compound & case & functional & remark & result \\
\hline
decomposition of adsorbed Mo(HCl)(NH)Cl3 to adsorbed Mo(NH)Cl3 and HCl over the Mo/N-terminated (001) surface of β-Mo2N & - & harmonic transition-state theory on r²SCAN+rVV10//rev-vdW-DF2 & the same calculation in rev-vdW-DF2 missed its lab check on barriers; only an estimate, as no saddle converged & 200 °C forward rate constant, log10(k/s⁻¹) 8.0; 300 °C forward rate constant, log10(k/s⁻¹) 8.8; 400 °C forward rate constant, log10(k/s⁻¹) 9.4 \\
elementary step CCHCH2CCCH2CH2CO* + * → CCHCHCCCH2CH2CO* + H* on Ru(0001) & - & harmonic transition-state theory on rev-vdW-DF2 & this method missed its lab check on barriers & 200 °C forward rate constant, log10(k/s⁻¹) 8.9; 300 °C forward rate constant, log10(k/s⁻¹) 9.7; 400 °C forward rate constant, log10(k/s⁻¹) 10.3; log10(k_rev/s⁻¹) at 300 °C, per site at unit coverages 6.2 \\
the reaction AlH2* + CoCl2* → AlH2Cl* + CoCl* on Al/Co-terminated CoAl(110) & - & harmonic transition-state theory on rev-vdW-DF2 & this method missed its lab check on barriers; the saddle is only one stage's, and another may be higher; DFT didn't follow the whole path & log10 of the site-normalized forward rate constant in s⁻¹ at unit coverages, 200 °C 12.4; log10 of the site-normalized forward rate constant in s⁻¹ at unit coverages, 300 °C 12.5; log10 of the site-normalized forward rate constant in s⁻¹ at unit coverages, 400 °C 12.6 \\
breakdown of CHCCCHCHC* into CCHCHC* and CHC* on an Ir(211) surface carrying a preadsorbed O layer of 5.5 atoms per nm² & slab cell with a surface area of 1.09 nm² & harmonic transition-state theory on optB88-vdW//rev-vdW-DF2 & the same calculation in rev-vdW-DF2 missed its lab check on clean surfaces' barriers; the barrier may be far too high, as the top wasn't joined to the reactant; no saddle, as the path falls straight to the products & 200 °C forward rate constant, log10(k/s⁻¹) -1.4; 300 °C forward rate constant, log10(k/s⁻¹) 1.1; 400 °C forward rate constant, log10(k/s⁻¹) 2.8; log10(k_rev/s⁻¹) at 300 °C, per site at unit coverages -3.6 \\
the reaction Zr(N(CH3)2)2* → Zr(CH3NCH2)(N(CH3)2)* + H* on Si-terminated ZrSi2(021) (axes c < a < b) & - & harmonic transition-state theory on optB88-vdW//rev-vdW-DF2 & the same calculation in rev-vdW-DF2 missed its lab check on barriers; the barrier may be too low, as DFT didn't follow the whole path & 200 °C forward rate constant, log10(k/s⁻¹) 2.9; 300 °C forward rate constant, log10(k/s⁻¹) 4.6; 400 °C forward rate constant, log10(k/s⁻¹) 5.8; log10(k_rev/s⁻¹) at 300 °C, per site at unit coverages 2.4 \\
fragmentation of adsorbed Ru(CH3)F4 into RuF4 and CH3 adspecies on Al-terminated RuAl(100) & - & harmonic transition-state theory on RPBE//rev-vdW-DF2 & further bonds break past the saddle & 200 °C forward rate constant, log10(k/s⁻¹) -13.0; 300 °C forward rate constant, log10(k/s⁻¹) -8.5; 400 °C forward rate constant, log10(k/s⁻¹) -5.4; log10(k_rev/s⁻¹) at 300 °C, per site at unit coverages -11.6 \\
splitting of chemisorbed CH2C into adsorbed CHC and a hydrogen adatom on Si-terminated WSi2(112) with the tetragonal structure & - & harmonic transition-state theory on rev-vdW-DF2 & this method missed its lab check on barriers; the surface itself rearranges & 200 °C forward rate constant, log10(k/s⁻¹) 3.0; 300 °C forward rate constant, log10(k/s⁻¹) 4.8; 400 °C forward rate constant, log10(k/s⁻¹) 6.0 \\
reaction Ru(dmbd)* → Ru* + dmbd* on Ru/Si-terminated CsCl-type RuSi(110) & dmbd: 2,3-dimethylbutadiene & harmonic transition-state theory on rev-vdW-DF2 & this method missed its lab check on barriers; the barrier may be too low, as DFT didn't follow the whole path; DFT didn't follow the whole path; the saddle is mainly another motion than the bond's breaking & 200 °C forward rate constant, log10(k/s⁻¹) -7.4; 300 °C forward rate constant, log10(k/s⁻¹) -3.8; 400 °C forward rate constant, log10(k/s⁻¹) -1.3; log10(k_rev/s⁻¹) at 300 °C, per site at unit coverages 7.0 \\